Simulation summary

a-Ge<sub>23</sub>Sb<sub>47</sub>Te<sub>30</sub> (at.%) / r2SCAN+rVV10 (remark: a learned potential made the glass) / density: 5.830 g/cm³ / Young's modulus: 30.3 GPa / mean coordination: 3.06 / mean bond length: 2.783 Å / formation energy: 0.0877 eV/atom
a-Si<sub>0.79</sub>Al<sub>0.21</sub>O<sub>0.55</sub>N<sub>0.897</sub> / r²SCAN (remark: a learned potential made the glass) / static dielectric constant: 7.60
a-(Ta<sub>2</sub>O<sub>5</sub>)<sub>0.258</sub>(HfO<sub>2</sub>)<sub>0.415</sub>(GeO<sub>2</sub>)<sub>0.327</sub> / r2SCAN with HSE06's shift (remark: a learned potential made the glass) / theoretical Tauc gap: 5.09 eV / refractive index at 633 nm: 1.965
a-(Al<sub>2</sub>O<sub>3</sub>)<sub>0.299</sub>(HfO<sub>2</sub>)<sub>0.273</sub>(TiO<sub>2</sub>)<sub>0.234</sub>(ZrO<sub>2</sub>)<sub>0.195</sub> / r²SCAN (remark: a learned potential made the glass) / static dielectric constant: 14.3
a-(HfO<sub>2</sub>)<sub>0.844</sub>(Y<sub>2</sub>O<sub>3</sub>)<sub>0.156</sub> / r2SCAN with HSE06's shift (remark: a learned potential made the glass) / theoretical Tauc gap: 5.54 eV / refractive index at 633 nm: 2.057
a-Si<sub>0.83</sub>Mg<sub>0.17</sub>O<sub>0.732</sub>N<sub>0.732</sub> / r2SCAN+rVV10 (remark: a learned potential made the glass) / density: 2.708 g/cm³ / Young's modulus: 140 GPa / mean coordination of the cations: 4.07 / mean bond length: 1.767 Å / formation energy: -1.93 eV/atom
amorphous Ti41Zr36Ta23 oxide / r2SCAN+rVV10 (remark: a learned potential made the glass) / density: 5.567 g/cm³ / Young's modulus: 121 GPa / mean coordination of the cations: 5.96 / mean bond length: 2.021 Å / formation energy: -3.35 eV/atom
a-Si<sub>0.84</sub>Sc<sub>0.16</sub>O<sub>1.349</sub>N<sub>0.381</sub> / HSE06 (remark: a learned potential made the glass) / theoretical gap with tail states: 4.73 eV
a-SnO<sub>2</sub>–In<sub>2</sub>O<sub>3</sub>–Ga<sub>2</sub>O<sub>3</sub> (83.7 mol% SnO<sub>2</sub>, 13.4 mol% In<sub>2</sub>O<sub>3</sub>, 2.9 mol% Ga<sub>2</sub>O<sub>3</sub>) / r2SCAN with HSE06's shift (remark: a learned potential made the glass) / refractive index at 633 nm: 2.090
a-(Bi<sub>2</sub>O<sub>3</sub>)<sub>0.447</sub>(ZrO<sub>2</sub>)<sub>0.374</sub>(Ta<sub>2</sub>O<sub>5</sub>)<sub>0.179</sub> / r2SCAN+rVV10 (remark: a learned potential made the glass) / density: 7.849 g/cm³ / Young's modulus: 67.8 GPa / mean coordination of the cations: 5.68 / mean bond length: 2.189 Å / formation energy: -2.36 eV/atom
a-Ge<sub>15</sub>As<sub>16</sub>Te<sub>69</sub> (at.%) / r2SCAN+rVV10 (remark: a learned potential made the glass) / density: 5.388 g/cm³ / Young's modulus: 19.5 GPa / mean coordination: 2.53 / mean bond length: 2.677 Å / formation energy: 0.0870 eV/atom
a-Ge<sub>21</sub>Te<sub>12</sub>Se<sub>47</sub>S<sub>20</sub> (at.%) / r2SCAN with HSE06's shift (remark: a learned potential made the glass) / refractive index at 1550 nm: 2.560
amorphous Y30Al26Ta26Ba18 oxide / r2SCAN+rVV10 (remark: a learned potential made the glass) / density: 5.681 g/cm³ / Young's modulus: 84.5 GPa / mean coordination of the cations: 5.91 / mean bond length: 2.240 Å / formation energy: -3.39 eV/atom
a-Ge<sub>40</sub>Se<sub>42</sub>S<sub>18</sub> (at.%) / a learned potential / density: 4.046 g/cm³ / number density: 35.84 atoms/nm³ / mean coordination: 2.792
melt-quenched amorphous zirconium lanthanum silicon barium oxide (La/(Zr+La+Si+Ba) = 0.21, Si/(Zr+La+Si+Ba) = 0.17, Ba/(Zr+La+Si+Ba) = 0.16) / r²SCAN (remark: a learned potential made the glass) / static dielectric constant: 18.0
melt-quenched amorphous tin zirconium gallium indium oxide (Zr/(Sn+Zr+Ga+In) = 0.27, Ga/(Sn+Zr+Ga+In) = 0.23, In/(Sn+Zr+Ga+In) = 0.19) / r2SCAN+rVV10 (remark: a learned potential made the glass) / density: 6.081 g/cm³ / Young's modulus: 125 GPa / mean coordination of the cations: 5.70 / mean bond length: 2.072 Å / formation energy: -2.36 eV/atom
a-Ge<sub>18</sub>Sb<sub>31</sub>Se<sub>10</sub>S<sub>41</sub> (at.%) / r2SCAN with HSE06's shift (remark: a learned potential made the glass; this method failed a lab check: Tauc gap, between like materials) / theoretical Tauc gap: 1.01 eV
a-(ZnO)<sub>0.8</sub>(In<sub>2</sub>O<sub>3</sub>)<sub>0.074</sub>(Ga<sub>2</sub>O<sub>3</sub>)<sub>0.069</sub>(SnO<sub>2</sub>)<sub>0.057</sub> / r2SCAN with HSE06's shift (remark: a learned potential made the glass) / refractive index at 633 nm: 2.070
Fe<sub>55</sub>Nb<sub>20</sub>Ta<sub>13</sub>Si<sub>12</sub> amorphous alloy (at.%) / r²SCAN (remark: a learned potential made the glass) / density: 9.104 g/cm³ / mean coordination: 12.5 / mean bond length: 2.709 Å / formation energy: 0.0144 eV/atom
a-Ge<sub>23</sub>Te<sub>29</sub>Se<sub>48</sub> (at.%) / r2SCAN with HSE06's shift (remark: a learned potential made the glass) / refractive index at 1550 nm: 2.944
a-Ge<sub>27</sub>As<sub>12</sub>Sb<sub>10</sub>Te<sub>51</sub> (at.%) / r2SCAN+rVV10 (remark: a learned potential made the glass) / density: 5.443 g/cm³ / Young's modulus: 22.5 GPa / mean coordination: 2.80 / mean bond length: 2.684 Å / formation energy: 0.0512 eV/atom
amorphous Y55Hf20Zr20Si5 oxide / r²SCAN (remark: a learned potential made the glass) / static dielectric constant: 21.3
amorphous Y82Zr11Mg7 oxide / r²SCAN (remark: a learned potential made the glass) / static dielectric constant: 19.2
a-In<sub>2</sub>O<sub>3</sub>–ZnO–SnO<sub>2</sub> (42.9 mol% In<sub>2</sub>O<sub>3</sub>, 45.7 mol% ZnO, 11.4 mol% SnO<sub>2</sub>) / r2SCAN with HSE06's shift (remark: a learned potential made the glass) / refractive index at 633 nm: 2.151